DFT results

- Pt$_{3}$SSe$_{4}$Te [P3m1], Bi-for-Se substitution (site 4 of 4), 1 in 16: OFR2 (remark: doubtful: it includes the strain energy of another functional's geometry) substitutional energy 0.2 eV
- chalcopyrite zinc germanium phosphide, Rh-for-Ge substitution, 1 in 10: HSE06 substitutional energy 0.9 eV
- CHf$_{3}$N$_{4}$Zr$_{2}$ [I4mm], P-for-C substitution, 1 in 5: SOGGA11 (remark: doubtful: it includes the strain energy of another functional's geometry) substitutional energy 1.9 eV
- YSc2AlO6 [R3], Si substituting for Al, 1 in 4: r²SCAN substitutional energy 3.7 eV
- Zr6RuTe2 [P31m], Cl substituting for Te, 1 in 6: HSE06 substitutional energy 1.9 eV
- GdB4 [P4/mbm], C substituting for B (site 3 of 3), 1 in 32: GGA-PBEsol substitutional energy 1.2 eV
- InN$_{6}$Sc$_{2}$Y$_{3}$ [Cm], Pb-for-Y substitution (site 2 of 3), 1 in 6: r²SCAN substitutional energy 6.3 eV
- CoGa$_{5}$ [I4/mcm], Cd-for-Ga substitution (2-fold site), 1 in 20: r²SCAN+rVV10+SOC (remark: doubtful: it includes the strain energy of another functional's geometry) substitutional energy 1.1 eV